Computed values

At the LDA+SOC level, a 2D sheet of zirconium sulfide ZrS2 shows an ionization energy of 6.50 eV. According to HSEsol, a 2D sheet of cadmium fluoride CdF2 (bilayer, parallel stacking, F over Cd) has an ionization energy of 10.26 eV. According to optB88-vdW, a sheet of BiSbSTe2 (two layers, parallel, Te over Sb) (remark: doubtful) has an ionization energy of 5.13 eV. According to PBEsol+D3, a 2D sheet of BiInSeTe2 (2L, θ = 180°, Te atop Se) (remark: doubtful) has an ionization energy of 5.47 eV. At the RPBE+D3 level, a 2D sheet of InSbSe2Te (remark: doubtful) shows an ionization energy of 5.58 eV. According to r2SCAN+rVV10, a 2D sheet of GeBiSbTe4 (bilayer, 0° twist, Te atop Te) (remark: doubtful) has an ionization energy of 5.37 eV. According to PW91, a 2D sheet of platinum selenide PtSe2 (bilayer, 0° twist, Se over deeper-lying Se) has an ionization energy of 4.85 eV. At the LDA level, a 2D sheet of WSSe (bilayer, parallel stacking, S over Se) (remark: doubtful) shows an ionization energy of 4.72 eV. At the HSE06@PBE level, a 2D sheet of Bi2SeTe2 (2L, θ = 180°, Te atop Se) (remark: doubtful) shows an ionization energy of 6.01 eV. At the PBE+D3(BJ) level, a 2D sheet of molybdenum selenide MoSe2 (2L, θ = 180°, Se atop Mo) shows an ionization energy of 5.05 eV. According to vdW-DF-C09, a 2D sheet of BiSbSe3 (2L, θ = 180°, Se atop Sb) (remark: doubtful) has an ionization energy of 5.42 eV. At the LDA level, a 2D sheet of indium sulfide InS shows an ionization energy of 6.59 eV. At the r2SCAN+D4 level, a 2D sheet of indium telluride InTe shows an ionization energy of 5.66 eV. At the rev-vdW-DF2 level, a 2D sheet of MoSSe (bilayer, parallel stacking, S over Mo) (remark: doubtful) shows an ionization energy of 4.76 eV. According to HSE06@PBE, a 2D sheet of platinum telluride PtTe2 (double layer, interlayer rotation 180°, Te–Te eclipsed across the interface) has an ionization energy of 4.78 eV. At the r2SCAN+D3(BJ) level, a 2D sheet of BiSbSe2Te shows an ionization energy of 5.75 eV. At the r²SCAN level, a 2D sheet of InGaSSe (untwisted bilayer, Se facing a hollow of the other layer) (remark: doubtful) shows an ionization energy of 6.46 eV. At the PBE+D3(BJ) level, a sheet of CdCl2 (two layers, turned 180°, Cl over a deeper Cl) shows an ionization energy of 7.96 eV. According to HSE06@PBE, a 2D sheet of Bi2Te2S has an ionization energy of 5.72 eV. At the r2SCAN+rVV10 level, a 2D sheet of PtSSe (2L, θ = 180°, Se atop S) (remark: doubtful) shows an ionization energy of 6.61 eV. At the rev-vdW-DF2 level, a 2D sheet of CrPCl (double layer, interlayer rotation 180°, P–P eclipsed across the interface) (remark: doubtful) shows an ionization energy of 6.38 eV. According to r2SCAN+rVV10, a 2D sheet of indium selenide InSe has an ionization energy of 6.27 eV. At the PBE+D3(BJ) level, a sheet of WS2 shows an ionization energy of 5.65 eV. At the PBEsol level, a 2D sheet of cobalt chloride CoCl2 (bilayer, 0° twist, Cl atop Cl) shows an ionization energy of 5.74 eV. According to rev-vdW-DF2, a 2D sheet of lead selenide PbSe (bilayer, parallel stacking, Pb over Se) (remark: doubtful) has an ionization energy of 6.43 eV. According to PBE+D3, a 2D sheet of Sb2SSeTe (2L, θ = 180°, Te atop Sb) (remark: doubtful) has an ionization energy of 5.83 eV. According to LDA, a sheet of GaSe (two layers, turned 180°, Se over Se) has an ionization energy of 5.77 eV. According to HSEsol, a 2D sheet of bismuth telluride Bi2Te3 (two monolayers stacked with a 180° twist, tellurium above deeper-lying tellurium) (remark: doubtful) has an ionization energy of 5.31 eV. At the LDA level, a sheet of HfSe2 (two layers, parallel, Se over Se) shows an ionization energy of 5.55 eV. At the r²SCAN level, a 2D sheet of GeSe (bilayer, 0° twist, Ge atop Ge) (remark: doubtful) shows an ionization energy of 5.83 eV. According to HSE06, a 2D sheet of Ge2SbBiSe5 (remark: doubtful) has an ionization energy of 5.62 eV. According to PBEsol+D3(BJ), a 2D sheet of BiSbTe3 has an ionization energy of 5.09 eV.